Simulation summary

## orthorhombic Pd2Si in Pnma
DFT-PBEsol results
remark: without LO-TO splitting
maximum zone-center phonon frequency (no LO-TO splitting): 427 cm^-1

## trigonal Zr4Nb2C3N3 in P-3m1, +1.2% uniaxial strain parallel to [11-20]
DFT-PBEsol results
near-Fermi-level density of states (DOS, window half-width ≈ 0.4 eV): 0.298 states/eV per atom
total energy per atom referenced to zero strain: 2.195 meV atom⁻¹
uniaxial stress σ (positive in tension): 4.930 GPa

## monoclinic InGa5P3As3 in Cm, under biaxial strain of -1.5% in the (001) plane
DFT (LDA) results
hole conductivity effective mass (directional harmonic mean): 0.154 m₀

## monoclinic YGaAl2N4 in Cm
DFT-HSE06 results
computed VBM–CBM gap: 3.4 eV